Calculated properties

Pd4Pt4Al (I4/mmm) by r2SCAN => states at the Fermi level 1.10 per eV per atom
Mn6Ni16Si7 (Fm-3m) by r2SCAN => states at the Fermi level 0.56 per eV per atom
Ca3Ag4Ga4 (Immm) by r2SCAN => states at the Fermi level 0.44 per eV per atom
Pd5Zn (C2/m) by r2SCAN => states at the Fermi level 1.20 per eV per atom
HfTeSe (P21/m) by r2SCAN+rVV10 => states at the Fermi level 0.016 per eV per atom
LaYMgAg (F-43m) by r2SCAN => states at the Fermi level 1.03 per eV per atom
La2AgIn3 (P3m1) by r2SCAN => states at the Fermi level 0.12 per eV per atom
EuPaIr2 (Pmmn) by r2SCAN => states at the Fermi level 0.87 per eV per atom
Sc3Pd2PtIn3 (P-62m) by r2SCAN => states at the Fermi level 0.84 per eV per atom
Sc2ZrAs2 (P4/mbm) by r2SCAN => states at the Fermi level 0.50 per eV per atom
MgPd14Pt (P4/mmm) by r2SCAN => states at the Fermi level 1.22 per eV per atom
SrLa4Y3Se8 (R-3m) by r2SCAN+rVV10 => states at the Fermi level 0.55 per eV per atom